DFT results

AgIn5Te4Se4 [P-42m] by HSE06 -> calculated band gap 0.72 eV
Ni9RhPt2 [P4/mmm] by r2SCAN -> states at Fermi level with spin-orbit coupling 1.22 per eV per atom, cohesive energy with spin-orbit coupling 4.77 eV/atom
V2Nb2SrO11 [R-3m, no. 166] by r2SCAN -> gap slope with pressure 14.2 meV/GPa, calculated gap slope with log volume -1.38 eV, calculated least direct gap slope with log volume -1.43 eV, hydrostatic bulk modulus 97.8 GPa
Co3SrSi7 [R-3c, no. 167] by r2SCAN -> states at the Fermi level 0.24 per eV per atom
Ag2BaSe2 [P-3m1, no. 164] by r²SCAN+rVV10 -> electron density of states mass 0.16 m_e, effective density of conduction states at 300 K 1.5e+18 per cm³, distance to the next conduction band 1.40 eV, hole mass 0.64 m_e, hole density of states mass 1.2 m_e, effective density of valence states at 300 K 3.3e+19 per cm³
BaVO5SeF [Pbca, no. 61] by r2SCAN -> energy above hull 0.0 meV/atom, cohesive energy 5.10 eV/atom, density 4.36 g/cm³
C13H13NO [P-1] by r²SCAN+rVV10 shifted to the HSE06 gap -> refractive index at long wavelengths 1.80, electronic permittivity 3.22, refractive index at 589 nm 1.84, birefringence at long wavelengths 0.263, birefringence at 589 nm 0.298, Abbe number 23
ReLu2B6 [Pbam, no. 55] by r2SCAN -> nearest neighbours (B–B) 1.73 Å, nearest neighbours (Re–B) 2.33 Å, nearest neighbours (Lu–B) 2.55 Å